DFT-PBEsol run on Pt-Fe-Ni compound PtFeNi6 (Fm-3m), biaxially strained by +1.5% in the (001) plane, cell otherwise fixed (remark: doubtful) finished: energy relative to the unstrained cell = 7.424 meV/atom
PBE+D3(BJ) run on β-GaSe (P63/mmc), +1.6% biaxial strain in the (0001) plane finished: energy relative to the unstrained cell = 3.834 meV/atom, mean in-plane stress, positive in tension = 1.646 GPa